compound  theory  remark  intrinsic activation energy of the surface step, from the adsorbed reactant [eV]
splitting of MoO(CH3)F3* into co-products MoOF3* and CH3* on the (110) face of molybdenum  rev-vdW-DF2  this method missed its lab check  0.27
cyclo[C(CH2CH3)CH2CH2CH2CH2]* → cyclo[C(CH2CH3)CH2CH2CH2CH]* + H* on Ru(10-11)  rev-vdW-DF2  this method missed its lab check  0.01